Within RPBE, MoWSSe3 (space group P3m1) (1 + 1 superlattice) is found to have a harmonic mean of the directional hole effective masses of 0.800 m_0.

Within GGA-PBEsol, NaAsSe2 (space group #8) (remark: doubtful) is found to have a harmonic mean of the directional hole effective masses of 0.208 m_0.

Hg2MgZnS4 (space group #156) (2 + 2 superlattice) was studied in GGA-PBEsol, where its harmonic mean of the directional hole effective masses equals 0.258 m_0.

Within GGA-PBE, ScInGaN3 (space group #8) (remark: doubtful) is found to have a harmonic mean of the directional hole effective masses of 0.559 m_0.